First-principles data

1. MoNi6Zn (Pmm2): r2SCAN meta-GGA mean Bader basin volume V_Bader of Mo 12.9 Å^3, mean Bader basin volume V_Bader of Ni 11.1 Å^3, mean Bader basin volume V_Bader of Zn 10.5 Å^3
2. Dion–Jacobson RbSr2Ta3O10: r2SCAN meta-GGA mean Bader basin volume V_Bader of Rb 28.3 Å^3, mean Bader basin volume V_Bader of Sr 15.8 Å^3, mean Bader basin volume V_Bader of Ta 9.3 Å^3, mean Bader basin volume V_Bader of O 14.8 Å^3
3. IrPtGe2 (Pmn21): r2SCAN meta-GGA mean Bader basin volume V_Bader of Ir 18.8 Å^3, mean Bader basin volume V_Bader of Pt 18.8 Å^3, mean Bader basin volume V_Bader of Ge 13.1 Å^3
4. ScCm2NbO7 (Imma): r2SCAN meta-GGA mean Bader basin volume V_Bader of Sc 8.5 Å^3, average QTAIM atomic volume of Cm 16.9 Å^3, mean Bader basin volume V_Bader of Nb 8.9 Å^3, mean Bader basin volume V_Bader of O 13.5 Å^3